Computed values

SiO2(101) (α-cristobalite, 4.9 single silanols/nm²), band of the antisymmetric N-H stretch of NH2 bonded to Hf (one mode per cell) at the reacting site after the step O-HfCl3* + NH3 → O-HfCl2(NH2)* + HCl (earlier: HfCl4 binds at O-H and loses Cl as HCl), lateral cell size 1.6 nm²
functional: rev-vdW-DF2
remark: not checked against measurements; the product may have lower forms
infrared band strength per cell for out-of-plane polarisation: 7.9 km/mol

H-saturated Si(100)-2×1 (two H per dimer, one on each Si), band of the Si-Si stretch of Si bonded to C, two Cl and Si (mixed with the symmetric Si-Cl stretch of Cl bonded to Si; motion of the slab's own bonds; one mode per cell) at the reacting site after the step Si-H* + Si(nPr)Cl3 → Si-Si(nPr)Cl2* + HCl, lateral cell size 1.2 nm²
functional: rev-vdW-DF2
remark: not checked against measurements; the product may have lower forms
infrared band strength per cell for out-of-plane polarisation: 0.5 km/mol